First-principles data

| formula | space group | case | functional | remark | result | observed |
|---|---|---|---|---|---|---|
| Ge2Se5 | P2/c | - | r²SCAN+rVV10 | - | net magnetization 0.00 Bohr magnetons per atom | - |
| Co2ZnB | No. 187 | - | r2SCAN | - | net magnetization 0.44 Bohr magnetons per atom | - |
| BiRu2O5 | P-1 | - | r²SCAN+rVV10 | - | mass density 8.44 g/cm^3; formation energy with respect to competing phases 32 meV/atom; cohesive energy (E<sub>coh</sub>) 4.97 eV per atom; DOS at the Fermi level 0.16 per eV per atom | - |
| AlPO4 | Pm | - | r2SCAN | - | net magnetization 0.00 Bohr magnetons per atom | - |
| Nb<sub>4</sub>RuBa<sub>3</sub>O<sub>14</sub>F | P4bm, tetragonal | - | r2SCAN | - | volume per atom 13.9 Å³ per atom | - |
| ordered AlSb<sub>0.8</sub>P<sub>0.2</sub> | P2<sub>1</sub>, monoclinic | - | r²SCAN+rVV10 | - | calculated minimum direct band gap 1.65 eV | - |
| YMo<sub>2</sub>N<sub>5</sub> (yttrium molybdenum nitride) | P4/mmm, tetragonal | - | r2SCAN | - | ΔE<sub>f</sub> -0.63 eV per atom | - |
| Ta2MoFe6 | R-3m | - | r2SCAN | - | maximum on-site magnetic moment 2.61 μB; magnetisation μ<sub>0M</sub> 1.39 T; magnitude of the spin polarisation of the Fermi-level density of states 22 %; ferromagnetic stabilization energy relative to the lowest competing magnetic order 19 meV per magnetic atom | - |
| Nb<sub>13</sub>V<sub>2</sub>O<sub>15</sub> (niobium vanadium oxide) | P4/mmm, tetragonal | double counting: following, bands: r2scan, kelvin: 600 | r²SCAN+DMFT at 600 K | - | DMFT magnetic-ion character of the band-edge states (lesser of the two edge values, 0 if there is no gap or a broad band defines it) 0.00 % | - |
| Y<sub>2</sub>Co<sub>3</sub>Ni intermetallic | R-3m, rhombohedral | - | r2SCAN | - | G-modulus 46 GPa; E 120 GPa | - |
| As2Te3 | R3c | (01-18) surface | r²SCAN+D4 | perhaps lowered by a distortion | surface energy 0.24 J m-2 | - |
| Ni<sub>2</sub>MoO<sub>6</sub> (nickel molybdenum oxide) | P1, triclinic | - | r²SCAN+U | - | ΔE<sub>f</sub> -1.40 eV per atom | - |
| SLAO | I4mm, tetragonal | - | r2SCAN | - | mass density 5.94 g/cm^3; formation energy with respect to competing phases -10 meV/atom; cohesive energy (E<sub>coh</sub>) 6.40 eV per atom | SrLaAlO4 (tetragonal, I4/mmm): density = 5.93 g/cm³ |
| trirutile VTa<sub>2</sub>O<sub>6</sub> | - | - | r²SCAN+U | - | bulk modulus B 206 GPa | - |
| Mn2NiAu | I4/mmm | (112) surface | r2SCAN | - | surface energy 1.54 J m-2 | - |
| CuSnP (copper tin phosphide) | C2/m, monoclinic | - | r²SCAN+rVV10 | - | ΔE<sub>f</sub> 0.00 eV per atom | - |
| Ti2OsO6 | Pmn21 | - | r²SCAN+U | - | volume per atom 10.6 Å³ per atom | - |
| BaCdPF | P4/nmm | - | r2SCAN | - | bulk modulus B 53 GPa | - |
| Sc<sub>3</sub>Ti<sub>5</sub>N<sub>8</sub> (scandium titanium nitride) | R-3m, rhombohedral | - | isotropic Eliashberg theory in r²SCAN | - | T<sub>c</sub> (iso. Eliashberg, r2SCAN) 3.7 K | - |
| Fe<sub>11</sub>O<sub>16</sub> (iron oxide) | R-3m, rhombohedral | - | r²SCAN+U | - | net magnetization 0.96 Bohr magnetons per atom | - |
| GaReI<sub>6</sub> (gallium rhenium iodide) | P2<sub>1</sub>/m, monoclinic | - | r²SCAN+rVV10 | - | mass density 4.95 g/cm^3; formation energy with respect to competing phases 36 meV/atom; cohesive energy (E<sub>coh</sub>) 2.74 eV per atom | - |
| Mn<sub>2</sub>Pd<sub>2</sub>B (manganese palladium boride) | P4/mmm, tetragonal | - | r2SCAN | - | G-modulus 52 GPa; E 137 GPa | - |
| W2Mo2Fe3 | P6/mmm | j: 0.4, double counting: fixed, bands: pbesol, kelvin: 600 | PBEsol+DMFT at 600 K with J = 0.4 eV and a fixed double counting, paramagnetic | - | DMFT-calculated electronic gap of the paramagnet 0.0 eV; DMFT mass renormalization 1.46; Sommerfeld coefficient γ per formula unit from DMFT 41.2 mJ/(mol K²); largest long-lived local moment along one axis in paramagnetic DMFT 0.38 μB; largest instantaneous local magnetic moment along one axis from DMFT 1.71 μB | - |
| TaNF<sub>2</sub> | P4/nmm, tetragonal | - | r²SCAN+rVV10 | - | ΔE<sub>f</sub> -2.42 eV per atom | - |